compound; functional; C–H distance in the transition state, breaking bond [Å]; magnitude of the TS imaginary frequency with the slab atoms held fixed [1/cm]; q_Bader(ads) at the TS [e]; ΔE_ZPE‡ for the forward reaction [eV]
HCOOH* → COOH* + H* on Ru(0001); rev-vdW-DF2; 1.35; 259; -0.52; -0.13